DFT results

the reaction MoO2I2* → MoOI2* + O* on Mo(321) precovered with 12.6 NH per nm², 1.11 nm² cell
functional: r²SCAN+rVV10//rev-vdW-DF2
remark: the same calculation in rev-vdW-DF2 missed its lab check on clean surfaces' barriers; the barrier may be too high, as the path starts above the reactants' lowest state; the layer rearranges into a higher form than its reference, and a lower one may exist
energy of the transition state relative to the gas-phase reactant: -3.56 eV
energy of the transition state less that on the clean surface, both relative to the gas: 4.07 eV

the reaction Rh(acac)3* → Rh(acac)2* + acac* on Rh(111) precovered with 3.8 CO per nm², 1.57 nm² cell, acac: acetylacetonate
functional: optB88-vdW//rev-vdW-DF2
remark: the same calculation in rev-vdW-DF2 missed its lab check on clean surfaces' barriers; any barrier to entering the layer is left out; DFT didn't follow the whole path
energy of the transition state relative to the gas-phase reactant: -1.96 eV

reaction Ru(Me-amd)2(CO)2* → Ru(Me-amd)2(CO)* + CO* on Ru(0001) precovered with 10.1 H per nm², 1.59 nm² cell, Me-amd: N,N'-dimethylacetamidinate
functional: RPBE//rev-vdW-DF2
remark: the search may have missed a lower arrangement of the layer
energy of the transition state relative to the gas-phase reactant: 0.90 eV

H abstraction from the hfac ligand, Ir(hfac)(CO)₂* → Ir(CF₃C(O)CC(CF₃)O)(CO)₂* + H*, on Al-covered Ir(111) (11.2 nm⁻²), 1.61 nm² cell, hfac: hexafluoroacetylacetonate
functional: r²SCAN+rVV10//rev-vdW-DF2
remark: the same calculation in rev-vdW-DF2 missed its lab check on clean surfaces' barriers; the surface itself rearranges; the layer rearranges into a higher form than its reference, and a lower one may exist; the search may have missed a lower arrangement of the layer; only an estimate, as no saddle converged; further bonds break past the saddle
energy of the transition state relative to the gas-phase reactant: -3.95 eV